{"compound": "La2ZnScS5", "space_group": "#36", "method": "DFT (r2SCAN)", "volume [Å³/atom]": 21.6}